DFT results

DFT-PBEsol gives Pb_In in AgZn2InTe4 (silver zinc indium telluride) [I-42m] (1 of 4 replaced) (remark: doubtful) a total spin magnetic moment of the cell of 0.496 μB and a largest local magnetic moment (spin contribution) of 0.051 μB.